First-principles data

According to r2SCAN, Cu<sub>2</sub>PdSc<sub>4</sub>Mg (space group R-3m) has a lattice constant a of 4.705 Å and a lattice constant c of 23.24 Å.

At the HSE06 level, the (111) surface of CmPd3 (space group Pm-3m) (9.4 Å film) (remark: not the ground state) shows a magnetic moment of 1.78 μB per atom.

At the r²SCAN+D4 level, Se substituting for Ga in orthorhombic LaGaO3 (space group Pnma) (1 in 8) shows a net spin moment of the cell of 1 μB and a largest spin moment on one atom of 0.313 μB.

According to PBEsol, substitutional iridium on the platinum site in In<sub>3</sub>Pt<sub>2</sub>Ca<sub>3</sub> (space group P31m) (1 out of 6) has a substitution energy of 1.33 eV.

At the PET-OMat-S (machine-learned potential) level, Cd<sub>2</sub>Sc<sub>25</sub>N<sub>27</sub> (space group I4/mmm) (intermediate pair configuration) shows an interaction energy of the pair (negative for attraction) of 0.462 eV.

At the PET-OMat-S (machine-learned potential) level, substitutional iron on the cobalt site (site 4 of 4) in AlNiCo<sub>8</sub>Nb<sub>2</sub> (space group P3m1) (1 out of 24) shows a substitution energy of 0.00 eV.

According to r2SCAN, substitutional mercury on the silver site (6-fold site) in Ag<sub>2</sub>S (space group Cmcm) (1 out of 16) has a substitution energy of 0.92 eV.

According to HSE06, Ga<sub>7</sub>P<sub>4</sub>AsSb<sub>2</sub> (space group Cm) has a calculated widest gap near the Fermi level of 1.190 eV and a calculated gap between filled and empty levels of 1.190 eV.

At the r2SCAN level, a neutral He interstitial in PuCl3 (space group P63/m) (24-atom cell) (remark: doubtful) shows a density of states within about 0.4 eV of the Fermi level of 0.751 states/eV per atom and a spin polarisation near the Fermi level of 100 %.

According to HSE06, Sr substituting for K (9-fold site) in K2HZnSbS4 (space group P-1) (1 in 8) (remark: doubtful: a missing or small moment may come from starting with too little spin, or none) has a calculated widest gap near the Fermi level of 2.469 eV and a calculated gap between filled and empty levels of 0.000 eV.

According to r²SCAN+rVV10, substitutional hafnium on the niobium site in wolframite-type NbScO<sub>4</sub> (space group P2/c) (1 out of 4) (remark: doubtful: it includes the strain energy of another functional's geometry) has a substitution energy of 0.73 eV.

According to PBEsol, ordered Ga<sub>0.2</sub>Al<sub>0.8</sub>P<sub>0.8</sub>As<sub>0.2</sub> (space group Imm2) has a longitudinal speed of sound in a polycrystal of 6.939 km/s, a transverse speed of sound in a polycrystal of 3.899 km/s and an elastic Debye temperature of 469.1 K.